Computed values

amorphous In-Ga-Zn-O (In:Ga:Zn = 1:4:1), O atom (bonded to 1 In, 1 Ga and 1 Zn at 1.84 to 2.07 Å), quenched, defect-free, sample ID 6
functional: DFT (r2SCAN)
remark: such values missed their lab check; a learned potential made the glass; the sign means little, as η is near 1
¹⁷O quadrupole coupling constant (C_Q): 5.65 MHz
quadrupole asymmetry parameter η: 0.94

amorphous In-Ga mixed oxide with a molar In-to-Ga ratio of 1:2, O atom (bonded to 2 In and 1 Ga at 1.79 to 2.12 Å), quenched, defect-free, sample ID 3
functional: DFT (r2SCAN)
remark: such values missed their lab check; a learned potential made the glass; the sign means little, as η is near 1
¹⁷O quadrupole coupling constant (C_Q): -4.90 MHz
quadrupole asymmetry parameter η: 1

amorphous In-Ga-Zn-O (In:Ga:Zn = 1:1:4), O atom (bonded to 1 In, 1 Ga and 2 Zn; 2.73 Å from the defect) at an O vacancy holding two H (charge +2; as one H on metal and a hydroxyl; the missing O was bonded to 1 In, 1 Ga and 2 Zn; nearest metals Ga at 1.9 Å, Zn at 2.0 Å, In at 2.6 Å, Ga at 3.3 Å and Zn at 3.5 Å)
functional: HSE06 on r2SCAN geometries
remark: such values missed their lab check; a learned potential made the glass; the structure isn't a minimum in HSE06
¹⁷O quadrupole coupling constant (C_Q): 2.15 MHz

amorphous In-Ga-Zn oxide (In:Ga:Zn = 3:2:1), O atom (bonded to 2 In, 1 Ga and 1 Zn; 2.85 Å from the defect) at an O vacancy (charge +2; the missing O was bonded to 1 In, 1 Ga and 1 Zn; nearest metals In at 2.2 Å, Ga at 2.5 Å, Zn at 2.7 Å, Zn at 2.7 Å and In at 3.5 Å)
functional: LAK on r2SCAN geometries
remark: such values missed their lab check; a learned potential made the glass
¹⁷O quadrupole coupling constant (C_Q): -3.76 MHz

amorphous In-Zn mixed oxide with a molar In-to-Zn ratio of 1:5, O atom (bonded to 4 Zn; 3.13 Å from the defect) at an O vacancy with one H 2.3 Å away (charge -1; as H on metal; the missing O was bonded to 1 In and 4 Zn; the metals nearest to the vacant site are Zn at 1.5 Å, Zn at 1.7 Å, Zn at 2.0 Å, Zn at 2.4 Å and In at 2.4 Å)
functional: HSE06 on r2SCAN geometries
remark: such values missed their lab check; a learned potential made the glass; it may ionize in a larger cell; metals trap two of the electrons, and in HSE06 such forms are almost never as stable as charge +1
¹⁷O quadrupole coupling constant (C_Q): 3.02 MHz

amorphous In-Ga-Zn-O (In:Ga:Zn = 5:1:6), O atom (bonded to 2 In and 2 Zn; 3.25 Å from the defect) at an O vacancy (charge 0; the missing O was bonded to 1 In, 1 Ga and 2 Zn; nearest metals Ga at 1.4 Å, Zn at 1.6 Å, Zn at 1.7 Å, In at 2.7 Å and Zn at 3.3 Å)
functional: HSE06 on r2SCAN geometries
remark: such values missed their lab check; a learned potential made the glass
¹⁷O quadrupole coupling constant (C_Q): 3.74 MHz

amorphous In-Ga mixed oxide with a molar In-to-Ga ratio of 2:1, O atom (bonded to 1 In and 3 Ga; to 3 Ga without the defect; 3.87 Å from the defect) at an O vacancy holding two H (charge 0; as two H on metals; the missing O was bonded to 2 In and 2 Ga; nearest metals In at 1.9 Å, Ga at 2.1 Å, In at 2.1 Å, Ga at 2.9 Å and Ga at 3.4 Å)
functional: HSE06 on r2SCAN geometries
remark: such values missed their lab check; a learned potential made the glass; includes a lasting rearrangement of the glass
¹⁷O quadrupole coupling constant (C_Q): 3.45 MHz

amorphous In-Ga-Zn oxide (In:Ga:Zn = 1:1:2), O atom (bonded to 1 Ga and 2 Zn; 3.14 Å from the defect) (the higher in coupling of 2 such) at an O vacancy (charge 0; the missing O was bonded to 1 Ga and 3 Zn; nearest metals Ga at 1.4 Å, Zn at 1.7 Å, Zn at 1.7 Å, Zn at 2.3 Å and Zn at 3.3 Å)
functional: HSE06 on r2SCAN geometries
remark: such values missed their lab check; a learned potential made the glass
¹⁷O quadrupole coupling constant (C_Q): 5.75 MHz

amorphous In-Ga-Zn oxide (In:Ga:Zn = 3:1:1), O atom (bonded to 3 In; 3.65 Å from the defect) at an O vacancy (charge +2; the missing O was bonded to 2 In, 1 Ga and 1 Zn; nearest metals Zn at 2.3 Å, In at 2.5 Å, In at 2.7 Å, Ga at 2.9 Å and In at 3.1 Å)
functional: DFT (r2SCAN)
remark: such values missed their lab check; a learned potential made the glass
¹⁷O quadrupole coupling constant (C_Q): 4.61 MHz
quadrupole asymmetry parameter η: 0.69

amorphous In2O3, O atom (bonded to 4 In; 3.17 Å from the defect) at interstitial H (charge -1; as H on metal; nearest metals In at 1.9 Å, In at 2.7 Å, In at 2.9 Å, In at 3.1 Å and In at 3.2 Å)
functional: HSE06 on r2SCAN geometries
remark: such values missed their lab check; a learned potential made the glass; usually not the lowest form at this charge
¹⁷O quadrupole coupling constant (C_Q): -2.07 MHz

amorphous In-Ga mixed oxide with a molar In-to-Ga ratio of 1:5, O atom (bonded to 3 Ga; 2.81 Å from the defect) at an O vacancy (charge +2; the missing O was bonded to 3 Ga; nearest metals Ga at 1.9 Å, Ga at 1.9 Å, Ga at 2.0 Å, Ga at 3.5 Å and Ga at 3.6 Å)
functional: LAK on r2SCAN geometries
remark: such values missed their lab check; a learned potential made the glass
¹⁷O quadrupole coupling constant (C_Q): 5.68 MHz

amorphous Ga-Zn mixed oxide with a molar Ga-to-Zn ratio of 1:1, O atom (bonded to 2 Ga and 1 Zn; 2.93 Å from the defect) at an O vacancy holding one H (charge +1; as H on metal; the missing O was bonded to 1 Ga and 3 Zn; nearest metals Zn at 1.7 Å, Zn at 2.0 Å, Ga at 2.1 Å, Zn at 2.9 Å and Ga at 3.4 Å)
functional: DFT (r2SCAN)
remark: such values missed their lab check; a learned potential made the glass
¹⁷O quadrupole coupling constant (C_Q): 5.88 MHz
quadrupole asymmetry parameter η: 0.21